Computed values

compound & space group & case & functional & remark & smallest-magnitude principal value of the ¹¹B hyperfine tensor [MHz] & boron-11 HFC principal value (second largest in magnitude) [MHz] & ¹¹B principal hyperfine component Azz (largest in magnitude) [MHz] & core spin-polarisation contribution to the ¹¹B Fermi contact term [MHz] \\
\hline
h-BN & P63/mmc & O on N's site next to a vacancy of B, at the measured lattice, charge -1, spin 1/2, about C2v symmetry, nucleus: B with 3 N at 1.40 to 1.49 Å, 1.4 Å from the atom with the most spin, mean of 2 alike & HSE06 & in a test radical the isotropic part was over 25% off the all-electron value & 2.71 & 5.25 & 19.7 & 0.05 \\